Computed values

crystal; space group; case; theory; remark; total magnetic moment per atom [Bohr magnetons per atom]
Cu2CoSn intermetallic; F-43m, cubic; at the lattice parameters of Au2CoSn; rev-vdW-DF2; -; 0.3
Fe5Co6Ga intermetallic; Cmmm, orthorhombic; sheared by +0.75% between the [001] and [010] axes; DFT (PBEsol); -; 1.9
NpAlGa; P6/mmm; +1.2% biaxial strain in the (0001) plane; PBEsol+SOC; -; 1.0
FeNiF6; R-3; -; r2SCAN meta-GGA; doubtful: the cells may be in different spin or electronic states, so their differences needn't come from the stated change; 0.8